{"formula": "tetragonal BiIO", "sg": "P4/nmm", "xc": "DFT-HSE06", "theoretical E_g^dir [eV]": 2.63, "experimental value": "smallest direct gap = 1.94 eV (298 K, optical absorption)"}
{"formula": "Sc4Zr3O12 (scandium zirconium oxide)", "sg": "R3", "xc": "DFT-HSE06", "theoretical E_g^dir [eV]": 5.80, "theoretical E_gap with SO coupling [eV]": 5.72}
{"formula": "NSb", "sg": "R3m", "xc": "DFT-r2SCAN", "theoretical E_g^dir [eV]": 1.56}
{"formula": "Ba3WO6 (barium tungsten oxide)", "sg": "Fm-3m", "xc": "DFT-HSE06", "theoretical E_g^dir [eV]": 4.13}
{"formula": "Cd2TaNbO6 (cadmium tantalum niobium oxide)", "sg": "P3", "xc": "DFT-HSE06", "theoretical E_g^dir [eV]": 3.22, "theoretical E_gap with SO coupling [eV]": 2.94, "decomposition energy (negative if stable) [meV/atom]": 40}
{"formula": "PbHfSiO5", "sg": "P-1", "xc": "DFT-HSE06", "theoretical E_g^dir [eV]": 5.17, "theoretical E_gap with SO coupling [eV]": 4.64}
{"formula": "Be4O7Te", "sg": "P63mc", "xc": "DFT-HSE06", "theoretical E_g^dir [eV]": 4.65, "theoretical E_gap with SO coupling [eV]": 4.66}
{"formula": "Ca2N8Si5", "sg": "Cc", "xc": "DFT-HSE06", "theoretical E_g^dir [eV]": 4.88}
{"formula": "AsLa2LiO6", "sg": "C2", "xc": "DFT-HSE06", "theoretical E_g^dir [eV]": 5.82}
{"formula": "N2O9PdSi4", "sg": "P-1", "xc": "DFT-HSE06", "theoretical E_g^dir [eV]": 3.72}
{"formula": "B3N3Sb4Te3", "sg": "P3", "xc": "DFT-HSE06", "theoretical E_g^dir [eV]": 0.35}
{"formula": "LiAlSiS4", "sg": "I-4", "xc": "DFT-HSE06", "theoretical E_g^dir [eV]": 4.28}